With r²SCAN+rVV10, we obtain for the (110) surface of niobium oxide NbO$_2$ (space group I4$_1$/a) a surface energy σ of 1.28 J/m².

With r²SCAN+U, we obtain for the (310) surface of mercury nickel oxide Hg$_2$Ni$_3$O$_8$ (space group C2/m) (nonmagnetic calculation) (remark: may be polar) a surface energy σ of 1.37 J/m².

Calculations on the (21-1) TaTiO$_3$N surface (space group P2$_1$/c) with r²SCAN yield a surface energy σ of 1.10 J/m².

Calculations on the (100) surface of Cd3Sb2O8 (space group C2/m) with r²SCAN yield a surface energy σ of 0.69 J/m².

Calculations on the (11-22) surface of Mg-Zr-Ir-Ga compound MgZrIrGa (space group P-3) with r²SCAN yield a surface energy σ of 1.40 J/m².

With r²SCAN, we obtain for the (101) surface of Co3Si2P4 (space group P21/c) a surface energy σ of 1.58 J/m².

With r²SCAN+rVV10, we obtain for the (11-20) surface of KAl2GeAs (space group P3m1) a surface energy σ of 0.65 J/m².

With r²SCAN+rVV10, we obtain for the (10-14) surface of silver magnesium telluride Ag$_2$MgTe$_2$ (space group R-3m) a surface energy σ of 0.52 J/m².